Ga₄Ni₅V (P4/mmm) was studied in r²SCAN, where its occupation n_4p per Ga atom equals 2.4 and its gallium 4p band centre (filled states only, Fermi level at zero) equals -4.78 eV.